Compound, Symmetry, Case, Method, Result
scandium titanium carbide Sc4Ti2C5, "C2/m, #12", (131) slab, DFT-r2SCAN, specific surface energy 1.35 J m-2
Be7ZnCu15TlGe8Te32, "P1, #1", -, HSEsol, net magnetization 0.00 μ_B/atom